First-principles data

| formula | space group | system | theory | near-Fermi-level density of states (DOS, window half-width ≈ 0.4 eV) [states/eV per atom] |
|---|---|---|---|---|
| WC-type niobium nitride | P-6m2, No. 187 | Re_Nb center, 1 in 18 | MS-B86bl | 0.133 |
| C15 V2Ta | - | Ca_Ta center, 1 in 8 | hybrid DFT (HSE06) | 0.843 |
| GaAuBa | P213, No. 198 | neutral V_Ba center, 24-atom cell | HSEsol | 0.418 |
| B20 nickel monosilicide | - | C_Si center, 1 in 16 | r2SCAN+SOC | 0.292 |
| Al6CuNi3Pt2 | Amm2, No. 38 | Mn_Pt center (next to 8 Al, 1 Cu, 1 Ni and 4 Pt), 1 in 4 | hybrid DFT (HSE06) | 0.220 |
| ordered HfSSe0.5Te0.5 | P1, No. 1 | P_S center (site 2 of 4), 1 in 8 | r2SCAN+D3(BJ) | 0.206 |
| B1 niobium carbide | - | - | rev-vdW-DF2 | 0.355 |
| Al3Pt2Y | P6/mmm, No. 191 | - | HISS | 0.296 |